Within r2SCAN meta-GGA, Ni3IrSi4 (space group #26) is found to have a cell volume per atom of 12.6 Å3/atom.